Calculated properties

1. bare Ru(0001) surface relative to amorphous HfO2 with 6.7 OH nm⁻², initial uptake of tetrakis(dimethylamido)hafnium after the inhibitor methoxytrimethylsilane (100 Pa; a full layer wherever it stays), precursor pressure at the surface 10 Pa: transition-state theory on r2SCAN+rVV10 (no better than guessing on published processes) (remark: this method missed its lab check on sticking probabilities; first steps on ideal surfaces, not a film's selectivity; one patch of a glass that a learned potential made; the limits are for a further step that takes 1 s or no time; this approach missed its lab check on selectivity; uptake on HfO2 is rough; uptake on Ru(0001) is rough) log10 uptake-rate ratio, Ru(0001) over HfO2, at 150 °C (lower bound) -6.6, log10 uptake-rate ratio, Ru(0001) over HfO2, at 250 °C (lower bound) -5.2, upper limit of log10 of the uptake rate on Ru(0001) over that on HfO2 at 150 °C 6.3, upper limit of log10 of the uptake rate on Ru(0001) over that on HfO2 at 250 °C 5.4